N replacing O in the TiN(001)/m-HfO2(010)/TiN(001) stack with 7.5 additional O per square nanometre, 10.0 Å from the electrode's outer plane at interface 1, in the monoclinic HfO2, at a site bonded to 3 Hf, 9.4×10¹³ per cm² by r2SCAN (remark: one site in one model) → charge state at the electrode's Fermi level -1 e, number of Bader electrons that the electrode gains from the defect -0.35, Bader charge of the N atom -1.67 e, length of the N atom's shortest bond, to Hf 1.97 Å